With HSE06 (relaxed in HSE06) + transition-state theory with r²SCAN prefactors, we obtain for hydrogen interstitial (H_i) in a-In-Ga-Zn-O with In:Ga:Zn = 2:1:3 (162-atom sample no. 1) (remark: a learned potential made the glass; the activation energy is too high, to judge by measurements) an Ea(D) of the defect (q = +1, 100–400 °C) of 1.36 eV and a base-10 logarithm of the diffusivity prefactor D0 in cm²/s in the +1 charge state, 100–400 °C of -1.6. Calculations on H interstitial in amorphous In-Zn-O (In:Zn = 1:5) (150-atom sample no. 3) with HSE06 + transition-state theory with r²SCAN prefactors (remark: a learned potential made the glass; the activation energy is too high, to judge by measurements) yield an Ea(D) of the defect (q = +1, 100–400 °C) of 1.14 eV and a base-10 logarithm of the diffusivity prefactor D0 in cm²/s in the +1 charge state, 100–400 °C of -1.2.